First-principles data

At the PET-MAD-S 1.6 (machine-learned potential) level, Sn2HfGeO8 (Pmmm, #47) shows a lowest ω_opt(Γ) (< 0 if imaginary) of 75.66 1/cm, an average lattice thermal conductivity at 300 K of 18.25 W/(m·K) and a mean κ_lat of the monoisotopic crystal at T = 300 K of 18.60 W/(m·K).
At the DFT-r2SCAN level, ZnSb2 (I4122) (on the lattice of CdSb2) shows a lowest ω_opt(Γ) (< 0 if imaginary) of 39.58 1/cm.
According to r²SCAN+D4, ordered Cd0.4Zn0.6S0.8Se0.2 (I-4m2, #119) (lattice fixed to that of Mg2Zn3S4Se) has a lowest ω_opt(Γ) (< 0 if imaginary) of 24.40 1/cm, a mean electronic dielectric constant ε∞ of 5.720 and a long-wavelength refractive index n∞ averaged over polarisation directions of 2.392.
At the SevenNet-0 (machine-learned potential) level, ordered MgS0.8Te0.2 (I-4m2, #119) (under biaxial strain of +2.25% in the (001) plane, other dimensions fixed) shows a lowest ω_opt(Γ) (< 0 if imaginary) of 57.38 1/cm.
At the SevenNet-0 (machine-learned potential) level, AgFe2IO6 (R3) shows a lowest ω_opt(Γ) (< 0 if imaginary) of 73.71 1/cm.
At the SevenNet-l3i5 (machine-learned potential) level, Ta3Cu2 (I4/mmm) shows a lowest ω_opt(Γ) (< 0 if imaginary) of 77.11 1/cm.
At the rVV10 level, ordered W0.5Mo0.5S1.5Te0.5 (P3m1, #156) (lattice fixed to that of WVS3Te) shows a lowest ω_opt(Γ) (< 0 if imaginary) of 31.05 1/cm.
According to DFT-PBEsol, Sr2LuWO6 (C2/m) (+4.5% shear strain between [100] and [010]) has a lowest ω_opt(Γ) (< 0 if imaginary) of 39.95 1/cm.